Computed values

rSCAN run on CaYPt2 (space group P4/mmm), +1.5% uniaxial strain along [001] finished: density of states within about 0.2 eV of the Fermi level = 0.431 states/eV per atom
GW (G0W0@PBEsol) run on YLiSSe (space group Cmm2) finished: calculated band gap = 3.18 eV
LAK run on Ru5Si (space group P2/m) finished: density of states within about 0.4 eV of the Fermi level = 0.988 states/eV per atom
r2SCAN run on BaB2SnO6 (space group R-3) finished: static dielectric constant = 10.1; vs experiment: static permittivity 8.5 (ceramic, commercial LTCC product)